Simulation summary

formula, system, method, remark, stable charge state at the VBM of 4H-SiC [e], lowest-formation-energy charge state at the 4H-SiC conduction band minimum [e]
a regular C-C bond with added F near the interface of SiO2 on the polar faces of 4H-SiC (model 4), "1.1 Å into the 4H-SiC from interface 1, the Si face, (0001), of 4H-SiC against SiO2", HISS, one site in one model; shallow levels aren't counted; the passivant doesn't stay bonded at the defect; the defect moves or rebonds away from this site, 1, -1
extra hydrogen atom in an interstitial position near the Al₂O₃/SiC(0001) boundary (4H polytype), "3.7 Å into the amorphous Al2O3 from interface 1, the Si face, (0001), of 4H-SiC against Al2O3, bonded to 1 O at charge +1, bonded to 2 Al at charge -1", TASK, one site in one model; shallow levels aren't counted; its depth differs with its charge, 1, -1